Computed values

Calculations on yttrium oxycarbonate (Y2O2(CO3)) (No. 15) with DFT-r2SCAN yield a modulus of rigidity (G) of 66 GPa and a Young's modulus E of 171 GPa.
Calculations on cadmium zirconate (CdZrO3) (No. 148) with DFT-r2SCAN yield a modulus of rigidity (G) of 49 GPa and a Young's modulus E of 133 GPa.
Calculations on Li2SiSe3 (No. 36) with r2SCAN+rVV10 yield a modulus of rigidity (G) of 14 GPa and a Young's modulus E of 36 GPa.
With DFT-r2SCAN, we obtain for Co4AlN5 (I-4) a modulus of rigidity (G) of 52 GPa and a Young's modulus E of 139 GPa.
With DFT-r2SCAN, we obtain for Nd3SbSe3 (No. 161) a modulus of rigidity (G) of 35 GPa and a Young's modulus E of 89 GPa.
With DFT-r2SCAN, we obtain for RbKCu2Te2 (No. 10) a modulus of rigidity (G) of 9 GPa and a Young's modulus E of 23 GPa.
With DFT-r2SCAN, we obtain for Ba3Sc2HfO8 (No. 123) a modulus of rigidity (G) of 72 GPa and a Young's modulus E of 182 GPa.
Calculations on Ba2La2Bi3 (No. 199) with r2SCAN+rVV10 yield a modulus of rigidity (G) of 23 GPa and a Young's modulus E of 58 GPa.
With DFT-PBEsol, we obtain for calcium orthotellurate (Ca3TeO6) (No. 148) a modulus of rigidity (G) of 49 GPa and a Young's modulus E of 128 GPa.
Calculations on InHf29N40 (C2/m) with DFT-r2SCAN yield a modulus of rigidity (G) of 122 GPa and a Young's modulus E of 305 GPa.
With r2SCAN+U, we obtain for FeTi5Sn2O16 (No. 47) a modulus of rigidity (G) of 94 GPa and a Young's modulus E of 247 GPa.
Calculations on lanthanum arsenate (LaAsO4) (No. 141) with DFT-r2SCAN yield a modulus of rigidity (G) of 37 GPa and a Young's modulus E of 100 GPa.
With DFT-r2SCAN, we obtain for EuHfS3 (No. 62) a modulus of rigidity (G) of 43 GPa and a Young's modulus E of 109 GPa.
With DFT-r2SCAN, we obtain for zinc diselenite (ZnSe2O5) (No. 60) a modulus of rigidity (G) of 31 GPa and a Young's modulus E of 81 GPa.
With DFT-r2SCAN, we obtain for PdAuRe2N4 (No. 25) a modulus of rigidity (G) of 129 GPa and a Young's modulus E of 335 GPa.
Calculations on CuTaSe2 (No. 186) with r2SCAN+rVV10 yield a modulus of rigidity (G) of 51 GPa and a Young's modulus E of 134 GPa.
When Ga2O3 (β, C2/m) is measured, the shear modulus is 88 GPa (298 K, Voigt average of measured single-crystal stiffnesses) and the Young's modulus is 228 GPa (Voigt average from measured single-crystal stiffnesses). Calculations on gallium(III) oxide (Ga2O3) (No. 194) with DFT-r2SCAN yield a modulus of rigidity (G) of 85 GPa and a Young's modulus E of 225 GPa.
With DFT-r2SCAN, we obtain for Pm8Al3N6 (No. 164) a modulus of rigidity (G) of 74 GPa and a Young's modulus E of 182 GPa.
With r2SCAN+rVV10, we obtain for CuNbF8 (No. 4) a modulus of rigidity (G) of 21 GPa and a Young's modulus E of 51 GPa.
Calculations on BiZn6IO8F8 (P2/m) with r2SCAN+rVV10 yield a modulus of rigidity (G) of 50 GPa and a Young's modulus E of 134 GPa.
With r2SCAN+U, we obtain for CdMnO2 (No. 166) a modulus of rigidity (G) of 57 GPa and a Young's modulus E of 153 GPa.
With DFT-PBEsol, we obtain for NaReO3 (No. 221) a modulus of rigidity (G) of 101 GPa and a Young's modulus E of 264 GPa.
With DFT-r2SCAN, we obtain for CsZr2As2N (No. 139) a modulus of rigidity (G) of 28 GPa and a Young's modulus E of 73 GPa.
Calculations on Sr5Rh16O32 (No. 1) with DFT-r2SCAN yield a modulus of rigidity (G) of 81 GPa and a Young's modulus E of 210 GPa.
Calculations on MnRh2ZnSb (No. 139) with DFT-r2SCAN yield a modulus of rigidity (G) of 50 GPa and a Young's modulus E of 132 GPa.
With DFT (LDA), we obtain for BaAl2As2 (P21/c) a modulus of rigidity (G) of 27 GPa and a Young's modulus E of 68 GPa.
With DFT-r2SCAN, we obtain for Ga12O17S (No. 8) a modulus of rigidity (G) of 75 GPa and a Young's modulus E of 197 GPa.
Calculations on Ca6Mg19Al4 (No. 216) with DFT-r2SCAN yield a modulus of rigidity (G) of 25 GPa and a Young's modulus E of 62 GPa.
With DFT-r2SCAN, we obtain for RbV7O16 (No. 1) a modulus of rigidity (G) of 16 GPa and a Young's modulus E of 40 GPa.
With DFT-r2SCAN, we obtain for LiRhCdSn (No. 216) a modulus of rigidity (G) of 37 GPa and a Young's modulus E of 100 GPa.
With DFT-r2SCAN, we obtain for CsNbB2O6 (Pmn21) a modulus of rigidity (G) of 27 GPa and a Young's modulus E of 71 GPa.
With DFT-r2SCAN, we obtain for ThPdSn (F-43m) a modulus of rigidity (G) of 45 GPa and a Young's modulus E of 117 GPa.